{"formula": "reaction Rh(EtCp)(chd)* → Rh(cyclo[CH2CHCHCHCHCH])(EtCp)* + H* on Rh(211) precovered with 7.9 O per nm²", "case": "1.78 nm² cell, chd: 1,3-cyclohexadiene", "xc": "rev-vdW-DF2", "remark": "this method missed its lab check on clean surfaces' barriers; the layer rearranges into a higher form than its reference, and a lower one may exist; an adsorbate's ring lies on the surface, and has nearly left its metal", "E_a from the adsorbed reactant [eV]": 1.11}